DFT results

Task: estimate the DFT-HSE06 result for interstitial Al in α-Al2O3 (space group R-3c) (charge -2, spin 1/2, about C3 symmetry, nucleus: Al with 3 O at 1.89 Å, part of the defect and with the most spin) (remark: the state is in doubt; the isotropic part lacks core polarization).
Answer: smallest-magnitude principal value of the ²⁷Al hyperfine tensor 387 MHz, intermediate-magnitude principal component of A(²⁷Al) 387 MHz and largest-magnitude principal component of A(²⁷Al) 533 MHz

Task: estimate the DFT-HSE06 result for O at the N position in AlN (aluminium nitride) (charge 0, spin 1/2, about Cs symmetry, nucleus: Al with 3 N at 1.88 to 1.94 Å and 1 O at 2.03 Å, with the most spin, mean of 2 alike) (remark: this charge is never the stable one; the isotropic part lacks core polarization).
Answer: smallest-magnitude principal value of the ²⁷Al hyperfine tensor 183 MHz, intermediate-magnitude principal component of A(²⁷Al) 184 MHz and largest-magnitude principal component of A(²⁷Al) 234 MHz